Computed values

Q: What does r²SCAN ΔSCF on r²SCAN+rVV10 geometries give for a surface Hf atom (bonded to 6 O, and to O of the adsorbate; 1.8 Å below the adsorbate-free surface's top heavy atom) beside intact adsorbed BuOH on monoclinic HfO2(-111) hydroxylated to 2.3 bridged and 2.3 terminal OH groups/nm² (coverage 0.76 per nm²) (remark: its lab check passed, but had no case like this; less sure for a transition metal in a compound)?
A: The Hf 4f7/2 BE shift from the substrate signal is 0.15 eV, the ΔBE_initial(Hf 4f7/2) vs. substrate peak is 0.08 eV and the final-state relaxation term in BE(Hf 4f7/2) − BE(substrate Hf 4f7/2) is 0.07 eV.

Task: estimate the r²SCAN+rVV10 on rescaled r²SCAN geometries result for O trapped at a vacancy of Ti in TiAl (P4/mmm) (O next to 2 Al and 3 Ti) (remark: not checked against measurements; run without spin, though r2SCAN would give the crystal moments).
Answer: vacancy trapping energy of interstitial oxygen neglecting zero-point energy (positive when trapping is favorable) 0.50 eV and zero-point-corrected vacancy binding energy E_bind of interstitial O (ZPE from r2SCAN, positive when binding is favorable) 0.52 eV

Q: What does DFT-r2SCAN give for the fcc Cu Σ13 (510)[001] symmetric tilt GB with Mn at the boundary (substituting for Cu, 1.02 solute atoms per nm²)?
A: The nearest-neighbour Mn–Cu spacing (minimum) is 2.64 Å, the net atomic charge of the Mn solute from Bader analysis is 0.83 e, the GB expansion along the plane normal, referenced to the clean GB is 0.02 Å and the μ(Mn solute) is 4.24 μ_B.

Task: estimate the PBEsol (partly with r²SCAN force constants) + T-matrix and Boltzmann transport result for a silver substitutional (Ag_Si) in diamond cubic elemental silicon (Fd-3m) (charge +1, no free-carrier scattering, 1e20 defects/cm³) (remark: the same calculation in r2SCAN missed its lab check on dopants that give free carriers; may not be converged in the phonon mesh; rough, as its electronic state depends on the k-points; the force constants are rough; sensitive to a small gap between the defect's levels).
Answer: LTC at room temperature with a 20 nm boundary MFP 10.1 W m-1 K-1, LTC at room temperature with a 100 nm boundary MFP 16.0 W m-1 K-1 and LTC at room temperature with a 1000 nm boundary MFP 20.6 W m-1 K-1

Task: estimate the CCSD(T)-corrected RPA+rSE//r²SCAN+rVV10 result for Hf(NMe2)4 adsorbed on amorphous Si3N4 with 4.3 NH2 and 4.3 NH per nm² (coverage 0.86 per nm², intact) (remark: not checked against measurements; one small patch, and a learned potential made the glass; the surface is metastable, as it has a lower form; a bond of the surface opens).
Answer: adsorption energy E_ads (negative = exothermic) -1.70 eV

Task: estimate the rev-vdW-DF2 result for Ti(NH3)F2* dissociation to Ti(NH2)F2* + H* on the TiN(100) surface exposing both N and Ti (remark: this method puts whole depositions too far uphill).
Answer: surface reaction energy ΔE, each adsorbate in its own cell -0.09 eV

Q: What does r²SCAN + Boltzmann transport with electron-phonon scattering give for YHg (Pm-3m) (remark: this method missed its lab check on Hall coefficients for a constant mean free path; the functionals disagree on the Hall coefficient's sign)?
A: The ordinary low-field Hall coefficient RH at 295 K (negative for electrons) is -0.806 ×10⁻¹⁰ m³/C and the phonon-limited μH(295 K) is 2.4 cm²/Vs.

Q: What does ωB97X-D3(BJ) give for gaseous MnO2⁺ (triplet, cation of: manganese dioxide) (remark: a ground state's spin is unsure)?
A: The manganese–oxygen distance (centre to ligand) is 1.518 Å and the ∠O–Mn–O is 123 deg.